First-principles data

[AMSET without the carriers' screening of phonons (r2SCAN's bands fitted to HSE06's, with spin-orbit coupling)] Cu₄WO₅ (No. 82), temperature: 600, bands: hse06, carriers: holes, doping: 19: p-type carrier mobility at 600 K computed with AMSET = 4 cm²/Vs, hole mobility μ_h at 600 K along the second-highest-mobility axis (AMSET) = 1 cm²/Vs, Fröhlich scattering fraction for holes in the impurity-free crystal at 600 K = 89 %, intrinsic hole–polar-phonon scattering rate at 600 K = 236.4 per ps, μ_h (p = 10¹⁹ cm⁻³, 600 K, AMSET) = 4 cm²/Vs, hole conductivity σ_p from AMSET (10¹⁹ holes/cm³, 600 K) = 6 S/cm
[AMSET without the carriers' screening of phonons (r2SCAN's bands fitted to HSE06's, with spin-orbit coupling)] Hg4As3P5 (P1): p-type carrier mobility at 600 K computed with AMSET = 59 cm²/Vs, AMSET power factor S²σ at optimal hole doping at 600 K = 14.4 μW/(cm K²), p-type Seebeck coefficient S (10¹⁹ cm⁻³, 600 K, AMSET) = 311 μV/K, peak p-type ZT at 600 K with an assumed lattice thermal conductivity = 0.50, hole mobility μ_h at 600 K along the second-highest-mobility axis (AMSET) = 56 cm²/Vs, intrinsic hole–polar-phonon scattering rate at 600 K = 54.0 per ps
[AMSET without the carriers' screening of phonons (r2SCAN's bands fitted to HSE06's, with spin-orbit coupling)] In₂SiTe (No. 122), temperature: 600, bands: hse06, carriers: holes, doping: 19: p-type carrier mobility at 600 K computed with AMSET = 66 cm²/Vs, hole mobility μ_h at 600 K along the second-highest-mobility axis (AMSET) = 69 cm²/Vs, Fröhlich scattering fraction for holes in the impurity-free crystal at 600 K = 92 %, intrinsic hole–polar-phonon scattering rate at 600 K = 51.3 per ps, μ_h (p = 10¹⁹ cm⁻³, 600 K, AMSET) = 53 cm²/Vs, hole conductivity σ_p from AMSET (10¹⁹ holes/cm³, 600 K) = 85 S/cm
[AMSET without the carriers' screening of phonons (r2SCAN's bands fitted to HSE06's, with spin-orbit coupling)] BaTaNbSe₄ (No. 57), temperature: 600, bands: hse06, carriers: holes, doping: 19: p-type carrier mobility at 600 K computed with AMSET = 39 cm²/Vs, hole mobility μ_h at 600 K along the second-highest-mobility axis (AMSET) = 53 cm²/Vs, Fröhlich scattering fraction for holes in the impurity-free crystal at 600 K = 95 %, intrinsic hole–polar-phonon scattering rate at 600 K = 81.9 per ps, μ_h (p = 10¹⁹ cm⁻³, 600 K, AMSET) = 33 cm²/Vs, hole conductivity σ_p from AMSET (10¹⁹ holes/cm³, 600 K) = 52 S/cm
[AMSET without the carriers' screening of phonons (r2SCAN's bands fitted to HSE06's, with spin-orbit coupling)] Cu4Pt3O8 (R-3m), temperature: 600, bands: hse06, carriers: holes, doping: 19: p-type carrier mobility at 600 K computed with AMSET = 2 cm²/Vs, hole mobility μ_h at 600 K along the second-highest-mobility axis (AMSET) = 2 cm²/Vs, Fröhlich scattering fraction for holes in the impurity-free crystal at 600 K = 98 %, intrinsic hole–polar-phonon scattering rate at 600 K = 509.4 per ps, μ_h (p = 10¹⁹ cm⁻³, 600 K, AMSET) = 2 cm²/Vs, hole conductivity σ_p from AMSET (10¹⁹ holes/cm³, 600 K) = 3 S/cm
[AMSET without the carriers' screening of phonons (r2SCAN's bands fitted to HSE06's, with spin-orbit coupling)] PbAl₂Te₄ (No. 56), temperature: 600, bands: hse06, carriers: holes, doping: 19: p-type carrier mobility at 600 K computed with AMSET = 1 cm²/Vs, hole mobility μ_h at 600 K along the second-highest-mobility axis (AMSET) = 2 cm²/Vs, Fröhlich scattering fraction for holes in the impurity-free crystal at 600 K = 96 %, intrinsic hole–polar-phonon scattering rate at 600 K = 639.2 per ps, μ_h (p = 10¹⁹ cm⁻³, 600 K, AMSET) = 1 cm²/Vs, hole conductivity σ_p from AMSET (10¹⁹ holes/cm³, 600 K) = 2 S/cm
[AMSET without the carriers' screening of phonons (r2SCAN's bands fitted to HSE06's, with spin-orbit coupling)] chalcopyrite AgGaTe₂, temperature: 600, bands: hse06, carriers: holes, doping: 19: p-type carrier mobility at 600 K computed with AMSET = 66 cm²/Vs, hole mobility μ_h at 600 K along the second-highest-mobility axis (AMSET) = 61 cm²/Vs, Fröhlich scattering fraction for holes in the impurity-free crystal at 600 K = 91 %, intrinsic hole–polar-phonon scattering rate at 600 K = 52.4 per ps, μ_h (p = 10¹⁹ cm⁻³, 600 K, AMSET) = 48 cm²/Vs, hole conductivity σ_p from AMSET (10¹⁹ holes/cm³, 600 K) = 77 S/cm
[AMSET without the carriers' screening of phonons (r2SCAN's bands fitted to HSE06's, with spin-orbit coupling)] CsSnSb (No. 186), temperature: 600, bands: hse06, carriers: holes, doping: 19: p-type carrier mobility at 600 K computed with AMSET = 107 cm²/Vs, hole mobility μ_h at 600 K along the second-highest-mobility axis (AMSET) = 57 cm²/Vs, Fröhlich scattering fraction for holes in the impurity-free crystal at 600 K = 97 %, intrinsic hole–polar-phonon scattering rate at 600 K = 57.7 per ps, μ_h (p = 10¹⁹ cm⁻³, 600 K, AMSET) = 79 cm²/Vs, hole conductivity σ_p from AMSET (10¹⁹ holes/cm³, 600 K) = 127 S/cm
[AMSET (r2SCAN's bands fitted to HSE06's, with spin-orbit coupling)] SrCdO2 (R-3m), temperature: 600, bands: hse06, carriers: holes, doping: 21: p-type carrier mobility at 600 K computed with AMSET = 2 cm²/Vs, hole mobility μ_h at 600 K along the second-highest-mobility axis (AMSET) = 2 cm²/Vs, Fröhlich scattering fraction for holes in the impurity-free crystal at 600 K = 96 %, intrinsic hole–polar-phonon scattering rate at 600 K = 593.9 per ps, carrier mobility at 600 K for p-type doping of 10²¹ cm⁻³ (AMSET) = 8 cm²/Vs, p-type conductivity from AMSET at 600 K and a carrier density of 10²¹ cm⁻³ = 1314 S/cm
[AMSET without the carriers' screening of phonons (r2SCAN's bands fitted to HSE06's, with spin-orbit coupling)] LiZr₂Ir₂CuSn₂ (No. 160), temperature: 600, bands: hse06, carriers: holes, doping: 19: p-type carrier mobility at 600 K computed with AMSET = 18 cm²/Vs, hole mobility μ_h at 600 K along the second-highest-mobility axis (AMSET) = 18 cm²/Vs, Fröhlich scattering fraction for holes in the impurity-free crystal at 600 K = 93 %, intrinsic hole–polar-phonon scattering rate at 600 K = 96.6 per ps, μ_h (p = 10¹⁹ cm⁻³, 600 K, AMSET) = 17 cm²/Vs, hole conductivity σ_p from AMSET (10¹⁹ holes/cm³, 600 K) = 27 S/cm
[AMSET without the carriers' screening of phonons (r2SCAN's bands fitted to HSE06's, with spin-orbit coupling)] YInSe₂ (No. 166), temperature: 600, bands: hse06, carriers: holes, doping: 19: p-type carrier mobility at 600 K computed with AMSET = 33 cm²/Vs, hole mobility μ_h at 600 K along the second-highest-mobility axis (AMSET) = 21 cm²/Vs, Fröhlich scattering fraction for holes in the impurity-free crystal at 600 K = 97 %, intrinsic hole–polar-phonon scattering rate at 600 K = 217.6 per ps, μ_h (p = 10¹⁹ cm⁻³, 600 K, AMSET) = 32 cm²/Vs, hole conductivity σ_p from AMSET (10¹⁹ holes/cm³, 600 K) = 52 S/cm
[AMSET without the carriers' screening of phonons (r2SCAN's bands fitted to HSE06's, with spin-orbit coupling)] MgCd₄Se₅ (No. 82): p-type carrier mobility at 600 K computed with AMSET = 9 cm²/Vs, AMSET power factor S²σ at optimal hole doping at 600 K = 8.1 μW/(cm K²), p-type Seebeck coefficient S (10¹⁹ cm⁻³, 600 K, AMSET) = 426 μV/K, peak p-type ZT at 600 K with an assumed lattice thermal conductivity = 0.37, hole mobility μ_h at 600 K along the second-highest-mobility axis (AMSET) = 9 cm²/Vs, intrinsic hole–polar-phonon scattering rate at 600 K = 200.9 per ps
[AMSET without the carriers' screening of phonons (r2SCAN's bands fitted to HSE06's, with spin-orbit coupling)] Cu₄MgNb₂Te₈ (No. 5), temperature: 600, bands: hse06, carriers: holes, doping: 19: p-type carrier mobility at 600 K computed with AMSET = 23 cm²/Vs, hole mobility μ_h at 600 K along the second-highest-mobility axis (AMSET) = 32 cm²/Vs, Fröhlich scattering fraction for holes in the impurity-free crystal at 600 K = 87 %, intrinsic hole–polar-phonon scattering rate at 600 K = 64.8 per ps, μ_h (p = 10¹⁹ cm⁻³, 600 K, AMSET) = 16 cm²/Vs, hole conductivity σ_p from AMSET (10¹⁹ holes/cm³, 600 K) = 26 S/cm
[AMSET without the carriers' screening of phonons (r2SCAN's bands fitted to HSE06's, with spin-orbit coupling)] LiZrPtIn (No. 216), temperature: 600, bands: hse06, carriers: holes, doping: 19: p-type carrier mobility at 600 K computed with AMSET = 17 cm²/Vs, hole mobility μ_h at 600 K along the second-highest-mobility axis (AMSET) = 17 cm²/Vs, Fröhlich scattering fraction for holes in the impurity-free crystal at 600 K = 92 %, intrinsic hole–polar-phonon scattering rate at 600 K = 85.0 per ps, μ_h (p = 10¹⁹ cm⁻³, 600 K, AMSET) = 16 cm²/Vs, hole conductivity σ_p from AMSET (10¹⁹ holes/cm³, 600 K) = 25 S/cm
[AMSET without the carriers' screening of phonons (r2SCAN's bands fitted to HSE06's, with spin-orbit coupling)] KPb₄LaSe₆ (No. 141), temperature: 600, bands: hse06, carriers: holes, doping: 19: p-type carrier mobility at 600 K computed with AMSET = 29 cm²/Vs, hole mobility μ_h at 600 K along the second-highest-mobility axis (AMSET) = 43 cm²/Vs, Fröhlich scattering fraction for holes in the impurity-free crystal at 600 K = 98 %, intrinsic hole–polar-phonon scattering rate at 600 K = 161.0 per ps, μ_h (p = 10¹⁹ cm⁻³, 600 K, AMSET) = 27 cm²/Vs, hole conductivity σ_p from AMSET (10¹⁹ holes/cm³, 600 K) = 43 S/cm
[AMSET without the carriers' screening of phonons (r2SCAN's bands fitted to HSE06's, with spin-orbit coupling)] ScSbTe3 (Fddd), temperature: 600, bands: hse06, carriers: holes, doping: 19: p-type carrier mobility at 600 K computed with AMSET = 78 cm²/Vs, hole mobility μ_h at 600 K along the second-highest-mobility axis (AMSET) = 70 cm²/Vs, Fröhlich scattering fraction for holes in the impurity-free crystal at 600 K = 98 %, intrinsic hole–polar-phonon scattering rate at 600 K = 96.3 per ps, μ_h (p = 10¹⁹ cm⁻³, 600 K, AMSET) = 73 cm²/Vs, hole conductivity σ_p from AMSET (10¹⁹ holes/cm³, 600 K) = 117 S/cm
[AMSET without the carriers' screening of phonons (r2SCAN's bands fitted to HSE06's, with spin-orbit coupling)] YAgTe₂ (No. 113), temperature: 600, bands: hse06, carriers: holes, doping: 19: p-type carrier mobility at 600 K computed with AMSET = 29 cm²/Vs, hole mobility μ_h at 600 K along the second-highest-mobility axis (AMSET) = 30 cm²/Vs, Fröhlich scattering fraction for holes in the impurity-free crystal at 600 K = 98 %, intrinsic hole–polar-phonon scattering rate at 600 K = 135.6 per ps, μ_h (p = 10¹⁹ cm⁻³, 600 K, AMSET) = 26 cm²/Vs, hole conductivity σ_p from AMSET (10¹⁹ holes/cm³, 600 K) = 42 S/cm
[AMSET without the carriers' screening of phonons (r2SCAN's bands fitted to HSE06's, with spin-orbit coupling)] MgCdSe₄ (No. 148), temperature: 600, bands: hse06, carriers: holes, doping: 19: p-type carrier mobility at 600 K computed with AMSET = 13 cm²/Vs, hole mobility μ_h at 600 K along the second-highest-mobility axis (AMSET) = 13 cm²/Vs, Fröhlich scattering fraction for holes in the impurity-free crystal at 600 K = 97 %, intrinsic hole–polar-phonon scattering rate at 600 K = 212.4 per ps, μ_h (p = 10¹⁹ cm⁻³, 600 K, AMSET) = 11 cm²/Vs, hole conductivity σ_p from AMSET (10¹⁹ holes/cm³, 600 K) = 18 S/cm
[AMSET without the carriers' screening of phonons (r2SCAN's bands fitted to HSE06's, with spin-orbit coupling)] Cu₂HgTiSe₄ (No. 111), temperature: 600, bands: hse06, carriers: holes, doping: 19: p-type carrier mobility at 600 K computed with AMSET = 17 cm²/Vs, hole mobility μ_h at 600 K along the second-highest-mobility axis (AMSET) = 16 cm²/Vs, Fröhlich scattering fraction for holes in the impurity-free crystal at 600 K = 97 %, intrinsic hole–polar-phonon scattering rate at 600 K = 107.1 per ps, μ_h (p = 10¹⁹ cm⁻³, 600 K, AMSET) = 13 cm²/Vs, hole conductivity σ_p from AMSET (10¹⁹ holes/cm³, 600 K) = 21 S/cm
[AMSET without the carriers' screening of phonons (r2SCAN's bands fitted to HSE06's, with spin-orbit coupling)] InGa₃N₄ (No. 8): p-type carrier mobility at 600 K computed with AMSET = 11 cm²/Vs, AMSET power factor S²σ at optimal hole doping at 600 K = 11.6 μW/(cm K²), p-type Seebeck coefficient S (10¹⁹ cm⁻³, 600 K, AMSET) = 428 μV/K, peak p-type ZT at 600 K with an assumed lattice thermal conductivity = 0.41, hole mobility μ_h at 600 K along the second-highest-mobility axis (AMSET) = 8 cm²/Vs, intrinsic hole–polar-phonon scattering rate at 600 K = 101.5 per ps
[AMSET without the carriers' screening of phonons (r2SCAN's bands fitted to HSE06's, with spin-orbit coupling)] chalcopyrite AgAlTe₂, temperature: 600, bands: hse06, carriers: holes, doping: 19: p-type carrier mobility at 600 K computed with AMSET = 39 cm²/Vs, hole mobility μ_h at 600 K along the second-highest-mobility axis (AMSET) = 36 cm²/Vs, Fröhlich scattering fraction for holes in the impurity-free crystal at 600 K = 93 %, intrinsic hole–polar-phonon scattering rate at 600 K = 72.1 per ps, μ_h (p = 10¹⁹ cm⁻³, 600 K, AMSET) = 28 cm²/Vs, hole conductivity σ_p from AMSET (10¹⁹ holes/cm³, 600 K) = 45 S/cm
[AMSET without the carriers' screening of phonons (r2SCAN's bands fitted to HSE06's, with spin-orbit coupling)] Se8S (P2/c), temperature: 600, bands: hse06, carriers: holes, doping: 19: p-type carrier mobility at 600 K computed with AMSET = 51 cm²/Vs, hole mobility μ_h at 600 K along the second-highest-mobility axis (AMSET) = 44 cm²/Vs, Fröhlich scattering fraction for holes in the impurity-free crystal at 600 K = 67 %, intrinsic hole–polar-phonon scattering rate at 600 K = 26.3 per ps, μ_h (p = 10¹⁹ cm⁻³, 600 K, AMSET) = 27 cm²/Vs, hole conductivity σ_p from AMSET (10¹⁹ holes/cm³, 600 K) = 44 S/cm
[AMSET without the carriers' screening of phonons (r2SCAN's bands fitted to HSE06's, with spin-orbit coupling)] BaCdPbP2 (R-3m), temperature: 600, bands: hse06, carriers: holes, doping: 19: p-type carrier mobility at 600 K computed with AMSET = 28 cm²/Vs, hole mobility μ_h at 600 K along the second-highest-mobility axis (AMSET) = 24 cm²/Vs, Fröhlich scattering fraction for holes in the impurity-free crystal at 600 K = 99 %, intrinsic hole–polar-phonon scattering rate at 600 K = 103.0 per ps, μ_h (p = 10¹⁹ cm⁻³, 600 K, AMSET) = 25 cm²/Vs, hole conductivity σ_p from AMSET (10¹⁹ holes/cm³, 600 K) = 40 S/cm
[AMSET without the carriers' screening of phonons (r2SCAN's bands fitted to HSE06's, with spin-orbit coupling)] CaPb₄Se₅ (No. 139), temperature: 600, bands: hse06, carriers: holes, doping: 19: p-type carrier mobility at 600 K computed with AMSET = 63 cm²/Vs, hole mobility μ_h at 600 K along the second-highest-mobility axis (AMSET) = 89 cm²/Vs, Fröhlich scattering fraction for holes in the impurity-free crystal at 600 K = 97 %, intrinsic hole–polar-phonon scattering rate at 600 K = 129.3 per ps, μ_h (p = 10¹⁹ cm⁻³, 600 K, AMSET) = 59 cm²/Vs, hole conductivity σ_p from AMSET (10¹⁹ holes/cm³, 600 K) = 95 S/cm